Calculated properties

formula, space group, case, method, largest shift of a host atom [Å]
Zr8CN7, P-1, "neutral C_{i} defect, 32-atom supercell", DFT-PBE, 0.629
TeO2, P4_32_12, "neutral Cu_{i} defect, 24-atom supercell", DFT-PBEsol, 0.260